When aqueous [Al(C10H12N2O8)(OH)]²⁻ (octahedral, singlet, ligand bound by 2 amine N and 3 carboxyl O; ligand, in any protonation state: ethylenediaminetetraacetate) is calculated with B3LYP-D4/C-PCM with 12 explicit outer waters, the average bond distance between Al and the carboxyl O of the ligand is 1.888 Å, the mean Al–N_amine distance is 2.153 Å, the average Al–O(hydroxide) bond length is 1.791 Å, the number of solute–outer water hydrogen bonds with the solute as donor is 1 and the number of hydrogen bonds donated to the solute by outer-shell water molecules is 10.
When the [Al(C3H6NO3)(H2O)4]²⁺ complex in water (octahedral, singlet, ligand bound by 1 amine N and 1 carboxyl O, protonated at alcohol O; ligand, in any protonation state: L-serinate) is calculated with B3LYP-D4/C-PCM with 12 explicit outer waters, the average bond distance between Al and the carboxyl O of the ligand is 1.896 Å, the mean Al–N_amine distance is 2.034 Å, the mean aluminum–oxygen distance for inner-sphere water ligands is 1.904 Å, the number of solute–outer water hydrogen bonds with the solute as donor is 8 and the number of hydrogen bonds donated to the solute by outer-shell water molecules is 2.